DFT results

We ran HSE06 hybrid DFT on MoZrTi<sub>2</sub>SeS<sub>7</sub> (Cm, No. 8) (remark: doubtful: it includes the strain energy of another functional's geometry) and found that its ΔE<sub>mix</sub> vs. C2/m Ti<sub>2</sub>ZrMoSe<sub>8</sub> and C2/m Ti<sub>2</sub>ZrMoS<sub>8</sub> is -1.528 meV atom⁻¹. When MoZrTi<sub>2</sub>Se<sub>3</sub>S<sub>5</sub> (Cm, No. 8) is calculated with HSE06 hybrid DFT (remark: doubtful: it includes the strain energy of another functional's geometry), the ΔE<sub>mix</sub> vs. C2/m Ti<sub>2</sub>ZrMoSe<sub>8</sub> and C2/m Ti<sub>2</sub>ZrMoS<sub>8</sub> is -0.841 meV atom⁻¹.